- (0001)-oriented MnAu$_{3}$ surface (space group P6$_{3}$/mmc, no. 194), film 7.0 angstroms in thickness: optPBE-vdW (remark: not the ground state; doubtful) N(E) within ~0.2 eV of E$_{F}$ 0.457 states/eV per atom, spin polarisation in the vicinity of the Fermi level -32.93 %
- V5Pd (space group C2/m), (010) surface, 9.1 Å film: WC N(E) within ~0.2 eV of E$_{F}$ 1.299 states/eV per atom
- RuNi3Al4 (space group P4/mmm), (110) surface, 8.3 Å film: r2SCAN N(E) within ~0.2 eV of E$_{F}$ 0.457 states/eV per atom
- ZrPdIn2 (space group Cmcm): LDA N(E) within ~0.2 eV of E$_{F}$ 0.604 states/eV per atom